Formula & Symmetry & Case & Method & Remark & Result \\
\hline
m-O$_{2}$Zr & - & niobium-fluorine pair (Nb$_{\mathrm{Zr}}$–F$_{\mathrm{i}}$), charge -1, spin 1/2, about C1 symmetry, nucleus: Zr with 7 O at 2.06 to 2.24 Å, 3.42 Å from the atom with the most spin & PBEsol on HSE06 geometries & hardly checked against measurements for such a metal; the isotropic part lacks core polarization & Zr-91 spin-dipolar hyperfine constant A$_{dip}$ (A∥ = A$_{iso}$ + 2A_dip) 0.66 MHz \\
amorphous In-Ga-Zn oxide (In:Ga:Zn = 4:1:1) & - & O atom (bonded to 2 In and 2 Ga; 2.75 Å from the defect) at an O vacancy holding one H (charge +1; as H on metal; the missing O was bonded to 2 In and 1 Ga; nearest metals Ga at 1.7 Å, In at 2.4 Å, In at 2.6 Å, In at 3.3 Å and In at 3.6 Å) & r2SCAN meta-GGA & such values missed their lab check; a learned potential made the glass & C_Q(¹⁷O) -1.19 MHz; asymmetry parameter of the nuclear quadrupole interaction 0.29 \\
GaSb (F-43m) with Ge on 1.56% of the Sb sites (2.7×10²⁰ cm⁻³) & - & periodic array of neutral dopants, at the undoped r2SCAN+rVV10 lattice, no spin-orbit coupling & TASK on r2SCAN geometries & the same calculation in HSE06 missed its lab check & computed ΔE$_{g}$ (undoped host, same hole density, jellium background) 0.000 eV; optical gap widening in a charged cell of the undoped host with as many holes and a uniform negative background 0.321 eV; optical mass m$_{opt}$ with the acceptors replaced by host atoms and jellium at the same hole count 0.293 m_0; unscreened Drude plasma frequency of the pure host with equivalent jellium-compensated hole doping 1.14 eV \\
cubic Cu & Fm-3m & Co_Cu + B_i defect complex, 108-site supercell, pair separation 1.83 Å, 4 common host neighbors, B coordinated by 5 Cu & r2SCAN meta-GGA & not checked against measurements; the lone B has another site of nearly the same energy; the functionals find different magnetic states; a lower filling of the d orbitals may be missing & E$_{bind}$ (> 0 attractive, < 0 repulsive) 0.388 eV \\
Ni2Si & Pnma & Sn migration by the vacancy mechanism, on Ni's site, paired with a vacancy of Ni, axes b < a < c & optB86b-vdW on r2SCAN geometries & not checked against measurements; an upper bound; activation energies built on it missed their lab check & migration energy along [010] 1.35 eV; in-plane (001) migration barrier, upper bound 1.42 eV; upper bound on the migration barrier for three-dimensional diffusion 1.49 eV; energy of the highest solute–vacancy exchange transition state above the lowest-energy solute–vacancy pair 0.99 eV \\
non-crystalline ZrSiO$_{4}$ & - & one H2 molecule, lowest-energy site in one cell, centered 2.81 Å from the nearest atom of the pristine glass, shortest contact H–O 2.61 Å & r2SCAN on r2SCAN+rVV10 geometries & not checked against measurements; a learned potential made the glass & gas insertion energy E$_{ins}$ (w.r.t. the free gas, negative for binding) -0.03 eV \\
a-GaZnO (Ga:Zn = 1:5) & - & Ga atom (bonded to 4 O; 3.71 Å from the defect) at an O vacancy with one H 2.3 Å away (charge -1; as H on metal; the missing O was bonded to 2 Ga and 1 Zn; the metals nearest to the vacant site are Ga at 1.6 Å, Ga at 1.8 Å, Zn at 2.5 Å, Zn at 2.9 Å and Zn at 3.3 Å) & r2SCAN meta-GGA & such values missed their lab check; a learned potential made the glass; metals trap two of the electrons, and in HSE06 such forms are almost never as stable as charge +1 & ⁷¹Ga quadrupole coupling constant (C_Q) 12.2 MHz; asymmetry parameter of the nuclear quadrupole interaction 0.23 \\
a-InZnO (In:Zn = 1:1) & - & O atom (bonded to 3 In and 1 Zn; 2.92 Å from the defect) at an O vacancy holding two H (charge 0; as two H on metals; the missing O was bonded to 2 In and 2 Zn; nearest metals Zn at 2.0 Å, In at 2.1 Å, Zn at 2.5 Å, In at 2.7 Å and In at 3.4 Å) & HSE06 on r2SCAN geometries & such values missed their lab check; a learned potential made the glass; the structure isn't a minimum in HSE06 & C_Q(¹⁷O) -2.67 MHz \\
the gas-phase dissociative electron attachment e⁻ + TaEtCl3 → TaCl3⁻ + C2H5 & - & - & CCSD(T)//ωB97X-D3(BJ) & not checked against measurements; a ground state's spin is unsure & thermochemical threshold E$_{th}$(0 K) 1.35 eV \\
Ru(0001), with a quarter layer of O in hcp hollows (2×2) & - & band of the symmetric Pt-C stretch of CH3 bonded to Pt (one mode per cell) at the reacting site after the step Pt(MeCp)Me3 → C9H15Pt* + H* (Pt(MeCp)Me3 dissociates at a C-H bond of the ring's methyl), 1.0 nm² cell & rev-vdW-DF2 & such values missed their lab check in r2SCAN+rVV10; the product may have lower forms & wave number (harmonic) 547 cm-1 \\
clean (110) surface of tungsten & - & C atom (bonded to H and 2 C, and to 3 W of the surface) of intact adsorbed (benzene)(1,3-cyclohexadiene)ruthenium, θ = 0.88 nm⁻² & RPBE ΔSCF on r2SCAN+rVV10 geometries & not checked against measurements; partly dissociated, with a bond stretched by over 18% & core-level C 1s binding-energy shift (relative to C bonded to H, 2 C and Ru in gaseous Ru(C6H6)(chd), a mean over 6 such atoms, after adding the adsorbate-free surface's work function) -0.76 eV \\
H$_{3}$PO$_{4}$ attack on a Hf(OH)$_{3}$-OHf(OH)$_{3}$ cluster representing HfO$_{2}$ with Hf–O bond rupture in aqueous medium & - & 1 M etchant, no further explicit water, pathway beginning with the metal binding the incoming group & r2SCAN-D4/SMD//B3LYP-D4 & this method missed its lab check; includes the metal's uptake of water; the metal may hold too few waters; forms with a further bridge, which can be much lower, were left out & Gibbs free energy of the reactant complex relative to the separated reactants at 25 °C -29.2 kJ mol⁻¹; free-energy difference at 25 °C (first intermediate, with the bond intact and a non-water entering group attached to the metal, minus separated reactants) -35.2 kJ mol⁻¹; ΔG of the second intermediate vs. separated reactants (bond intact, new ligand other than H2O on the metal, 25 °C) -83.4 kJ mol⁻¹; Gibbs free energy of the third intermediate (bond intact, new non-water ligand on the metal) relative to the separated reactants at 25 °C -56.8 kJ mol⁻¹; TS4 Gibbs free energy w.r.t. reactants at infinite separation (Hf–O bond making, 25 °C) -45.6 kJ mol⁻¹; Gibbs energy of the fourth intermediate relative to the separated reactants, with the bond whole and a new group other than water on the metal, 25 °C -85.0 kJ mol⁻¹ \\